First-principles data

PBEsol predicts that the band of the Si-O stretch of OH bonded to Si (mixed with the motion of the slab's own bonds; 4 modes per cell) at the reacting site before the step O-H* + Hf(NEtMe)4 → O-Hf(NEtMe)3* + HNEtMe on a-SiO2 (4.1 OH/nm²) (supercell cross-section 1.5 nm²) (remark: not checked against measurements; one small patch, and a learned potential made the glass; rough, from few k-points) has an infrared intensity (per cell, summed over both in-plane directions) of 580 km/mol.
rev-vdW-DF2 predicts that the band of the symmetric Si-H stretch of SiH3 bonded to Si (one mode per cell) at the reacting site before the step SiH3* → SiH* + H2(g) (at two bonded surface atoms (Si-SiH3 and Si-H)) on Si(110) covered with hydrogen except at the reacting site (supercell cross-section 1.3 nm²) (remark: not checked against measurements) has an infrared intensity (per cell, field normal to the surface) of 28 km/mol.